DFT results

DFT (LDA) predicts that Zr2CO (R-3m) has a near-Fermi-level density of states (DOS, window half-width ≈ 0.2 eV) of 0.293 states/eV per atom and an average Fermi velocity of 7.117 10⁵ m/s.
WC gives CoVZr (Imma) a near-Fermi-level density of states (DOS, window half-width ≈ 0.4 eV) of 1.137 states/eV per atom.
DFT-r2SCAN gives Mo8Ta (I4/mmm) (external pressure of 1.5 GPa) a lowest optical phonon frequency at Γ (imaginary shown as negative) of 127.9 1/cm.
DFT-PBEsol predicts that W2InScO8 (P-3m1) has a lowest optical phonon frequency at Γ (imaginary shown as negative) of 14.62 1/cm, an ε∞ (isotropic average) of 3.657, a polarization-averaged long-wavelength refractive index of 1.912 and an extraordinary minus ordinary refractive index of -0.087.
BEEF-vdW predicts that ZnCd2PbSe4 (Pm) has a hole conductivity effective mass (directional harmonic mean) of 0.777 m₀.
PET-MAD-S 1.6 (machine-learned potential) predicts that Pb2PdLaSi (I4mm) (in the unit cell of LaPdGe2Si) (remark: without LO-TO splitting) has a highest-frequency Γ mode without LO–TO splitting of 493 1/cm.
MACE-MPA-0 (machine-learned potential) predicts that CaGe (Cmcm) has a Γ-point frequency of the computational cell's topmost phonon branch of 210.9 1/cm.
DD-RSH-CAM gives RbHS (P21/m) (in the unit cell of KHS) a computed minimum vertical band gap of 6.094 eV.
DFT-PBEsol gives Li3NbS3Te (R3m) (+1% biaxial strain in the (0001) plane) a strain energy per atom of 0.270 meV/atom and a mean biaxial stress (tension positive) of 0.152 GPa.
MACE-MPA-0 (machine-learned potential) gives AuNiIrBa (R3m) an average volume per atom of 23.7 Å^3/atom.
DFT-r2SCAN gives Ag2Au (C2/m) (-0.75% biaxial strain parallel to (001)) a d_max from Ag to its first coordination shell of 2.929 Å and an ε⊥ (normal to the (001) plane) of 0.962 %.
DD-PBE0 gives VNbO5 (Ama2) (biaxially strained by +3.6% in the (001) plane, cell otherwise fixed) a computed minimum vertical band gap of 4.499 eV.